First-principles data

NaZnP (P-6m2, #187) | MS1 | enthalpy of formation: -0.40 eV atom⁻¹
W5Mo3 (Pm) | PBEsol+SOC (remark: doubtful: it includes the strain energy of another functional's geometry) | enthalpy of formation: 0.11 eV atom⁻¹
LiAgAl2Te4 (I-42m) | LDA (remark: doubtful: it includes the strain energy of another functional's geometry) | enthalpy of formation: -0.46 eV atom⁻¹
LuAlB2O6 (R-3) | LDA (remark: doubtful: it includes the strain energy of another functional's geometry) | enthalpy of formation: -3.23 eV atom⁻¹
Mg2TaCu (I4/mmm, #139) | r²SCAN | enthalpy of formation: 0.29 eV atom⁻¹
Ti3Mo2Rh (P4/mmm) | rSCAN (remark: doubtful: it includes the strain energy of another functional's geometry) | enthalpy of formation: -0.37 eV atom⁻¹
ScAlPAs (P3m1) | r²SCAN | enthalpy of formation: -0.85 eV atom⁻¹
W3MoAl2C2 (P3m1, #156) | GGA-PBEsol | enthalpy of formation: -0.08 eV atom⁻¹
K2SBr6 (Fm-3m, #225) | WC | enthalpy of formation: -0.95 eV atom⁻¹
InGa5P5As (P3m1, #156) | rSCAN (remark: doubtful: it includes the strain energy of another functional's geometry) | enthalpy of formation: -0.46 eV atom⁻¹
In4Al2N3P3 (C222) | GGA-PBEsol | enthalpy of formation: -0.21 eV atom⁻¹
Ta2Nb3VAsP5 (Cm, #8) | GGA-PBEsol | enthalpy of formation: -0.97 eV atom⁻¹
ZrAu (Pmma, #51) | r²SCAN | enthalpy of formation: -0.54 eV atom⁻¹
W2TaAl (P42/mmc) | SCAN (remark: doubtful: it includes the strain energy of another functional's geometry) | enthalpy of formation: -0.13 eV atom⁻¹
PbZnSe2 (P63mc, #186) | PET-OMAD-S (machine-learned potential) | enthalpy of formation: -0.43 eV atom⁻¹
Ba4Ge3O10 (I4/mmm, #139) | MACE-MPA-0 (machine-learned potential) | enthalpy of formation: -2.30 eV atom⁻¹